DFT results

We ran PBEsol on CaTi4O8 [R-3m] and found that its volume per atom is 12.8 A^3/atom.

When CaAl2TiO6 [P4/mmm] is calculated with SCAN, the volume per atom is 9.5 A^3/atom.

When ZrW2N3 [Immm] is calculated with r²SCAN, the volume per atom is 10.8 A^3/atom.

When EuIr2Ge2 [I4/mmm] is calculated with revPBE, the max. atomic spin moment m_s is 6.658 μB.

We ran PET-OMat-S+D3(BJ) (machine-learned potential) on WMoS3Se [Cm] (+3% biaxial strain parallel to (100)) and found that its volume per atom is 18.8 A^3/atom.

We ran Stillinger-Weber (force field) on Cd4SSeTe2 [Pm] and found that its minimum optical phonon frequency ω_min at the Γ point (imaginary modes negative) is 57.97 cm^-1.

When MgCd2ZnS4 [Pm] (+1.2% biaxial strain parallel to (001)) is calculated with LDA, the volume per atom is 22.2 A^3/atom.

When a sheet of Mo4STe7 is calculated with r²SCAN, the density of electronic states g(E) within roughly 0.2 eV on either side of the Fermi level is 0.245 states/eV per atom.

When Ca3NCl3 [Pm-3m] is calculated with HSE06@PBE, the theoretical band gap E_g is 2.77 eV.

When HfSiCSn [Pmm2] is calculated with rev-vdW-DF2 (remark: doubtful), the average Fermi velocity is 3.373 10⁵ m/s.

When Hf3Mn2Ga3 [P63/mcm] is calculated with PBE, the total magnetic moment per atom is 0.55 μB per atom.

When Li2Mg3As2Te [P4/mmm] is calculated with PET-OMAD-S (machine-learned potential), the enthalpy of formation is -0.56 eV per atom.

We ran MACE-MPA-0 (machine-learned potential) on Ge2BiSb3Te8 [Cm] and found that its volume per atom is 34.2 A^3/atom.

We ran PET-MAD-S 1.6+D3(BJ) (machine-learned potential) on wurtzite magnesium telluride and found that its bulk elastic modulus is 36 GPa.

We ran LDA on PdMoTe4 [P-3m1] (external pressure of 1.5 GPa) and found that its density of electronic states g(E) within roughly 0.2 eV on either side of the Fermi level is 0.614 states/eV per atom.

We ran PBE on Hf9Mn4P [P63/mmc] and found that its total magnetic moment per atom is 0.19 μB per atom.